{"compound": "SrCaIr2O6", "space_group": "C2/m, no. 12", "method": "HSE06", "density of states N(E) averaged over approximately EF ± 0.4 eV [states/eV per atom]": 0.109, "spin polarisation near the Fermi level [%]": -93.84, "largest on-site spin moment [μ_B]": 0.565}